First-principles data

- Ga2Al2P3Sb (space group Pm): GW (G0W0@PBE) calculated minimum vertical band gap 1.223 eV
- Ca4ZnO5 (space group I4/mmm), uniaxial [001] strain of +1.6%: rigid-ion Morse (force field) average volume per atom 13.0 Å³ per atom